We ran RPBE on arsenic substituting for silicon at the B20 CoSi(001)–O-terminated α-quartz SiO2(0001) coincidence interface (one solute atom per 1.54 nm², matched at 8:7 surface cells, rotated by 0°, SiO2 strained by 2.9% and 1.8%) (remark: not checked against measurements; an idealized interface, with no sites tried inside the SiO2; the partner has distorted; the host has moments that may be an artifact; the interface was relaxed in a higher electronic state) and found that its ΔE_seg for the lowest-energy segregation site, bulk CoSi substitutional reference (negative = attractive) is -1.00 eV.

We ran PBEsol on C substituting for Si at the B20 CoSi(001)/N-terminated TiN(111) coincidence interface (one solute atom per 1.15 nm², matched at 6:15 surface cells, rotated by 0°, TiN strained by 1.5% and -2.4%) (remark: not checked against measurements; an idealized interface, with no sites tried inside the TiN; the interface was relaxed in a higher electronic state; the solute relaxes over 1 Å off that site) and found that its ΔE_seg for the lowest-energy segregation site, bulk CoSi substitutional reference (negative = attractive) is -1.47 eV.